Simulation summary

formula & space group & method & ΔH$_{f}$ [eV per atom] \\
\hline
CuGaSi$_{2}$As$_{4}$ & I$\bar{4}$, #82 & r²SCAN+rVV10 & -0.20 \\
Al$_{4}$O$_{3}$(AsO$_{4}$)$_{2}$ & P$\bar{1}$, #2 & r²SCAN+D4 & -2.49 \\
RbBaP & P$\bar{4}$2$_{1}$m, #113 & r²SCAN+rVV10 & -0.83 \\
Sc$_{2}$MgNi & F$\bar{4}$3m, #216 & r2SCAN & -0.02 \\